We ran r²SCAN on SbS2 (No. 4) and found that its ε∞ (r2SCAN) is 10.02.

We ran r²SCAN on Ca2Ge7O16 (No. 117) and found that its phonon mean free path at 50% cumulative lattice thermal conductivity at 300 K (BTE, r2SCAN) is 11.3 nm and its r2SCAN BTE 4ph share of heat-carrying phonon scattering at T = 300 K is 13.8 %.